r²SCAN run on Al2PO7H3 (space group #12) finished: formation energy per atom = -2.35 eV atom⁻¹
r²SCAN run on Sc5Sb3S (space group #193) finished: one-dimensional rms displacement of Sc atoms at 298 K = 0.086 Å, one-dimensional rms displacement of Sb atoms at 298 K = 0.080 Å, one-dimensional rms displacement of S atoms at 298 K = 0.079 Å